1. Y4Se3STe2 (#5): LAK (remark: doubtful) hole mass (harmonic mean over directions) 0.438 m_e
2. AgIn8 (100) surface (#139), thickness t = 9.8 Å: PET-MAD-S 1.6 (machine-learned potential) surface energy 0.40 J/m2
3. Sc2GaAl2N5 (#160), neutral nitrogen vacancy (site 4 of 5), 40 atoms per supercell, pure elements as reference: DFT-PBEsol defect formation energy 3.98 eV
4. TaPt2Pd (#59): DFT-r2SCAN lattice constant a 4.572 Å, lattice constant b 5.551 Å, lattice constant c 4.865 Å
5. Ti3CAsN (#164), neutral nitrogen on the arsenic site, 48-site supercell: DFT-r2SCAN mean outward shift of the defect site's first shell of neighbours -0.092 Å, largest shift of a host atom 0.171 Å
6. In2AsSb (P4/nmm), (101) surface, 8.5 Å film: r2SCAN+D3(BJ) density of states within about 0.2 eV of the Fermi level 0.346 states/eV per atom
7. Ag2Au2AsP3O8 (#6): HSE06+D3(BJ) (remark: doubtful: it includes the strain energy of another functional's geometry) energy of mixing from AgAuP2O4 and AgAuAs2O4 in the Pm structure 16.70 meV/atom
8. Sr3CaAg4 (#123), neutral strontium vacancy (site 2 of 3), 32-site supercell: DFT-HSE06 density of states within about 0.4 eV of the Fermi level 0.557 states/eV per atom
9. FeCu8 (001) surface (#139), thickness t = 7.1 Å: DFT-HSE06 (remark: not the ground state; doubtful: it includes the strain energy of another functional's geometry) surface energy 1.39 J/m2
10. MgSc3Fe8 (#160), neutral scandium vacancy (next to 12 Fe, 3 Mg and 1 Sc), 36 atoms per supercell, pure elements as reference: MACE-MPA-0 (machine-learned potential) defect formation energy 3.39 eV
11. CoPd3Ni3 (#44): DFT-PBEsol lattice constant a 2.629 Å, lattice constant b 3.546 Å, lattice constant c 18.55 Å, density 10.65 g/cm³, mean distance to the nearest neighbour 2.487 Å, shortest distance between two atoms 2.357 Å
12. WMo2VTe8 (#25), neutral tellurium vacancy (site 3 of 4), 24 atoms per supercell, pure elements as reference: DFT-HSE06 (remark: doubtful: it includes the strain energy of another functional's geometry) defect formation energy 1.67 eV
13. Ti7Nb3 (010) surface (#12), thickness t = 9.2 Å: DFT-r2SCAN work function 4.54 eV
14. TaIrCu4 (#216): optB88-vdW density of states within about 0.4 eV of the Fermi level 0.347 states/eV per atom
15. ZrCoZn (#11): DFT-r2SCAN density of states within about 0.4 eV of the Fermi level 0.579 states/eV per atom
16. HfZrCl4Br4 (#3): DFT-r2SCAN (remark: doubtful: it includes the strain energy of another functional's geometry) energy of formation -1.93 eV/atom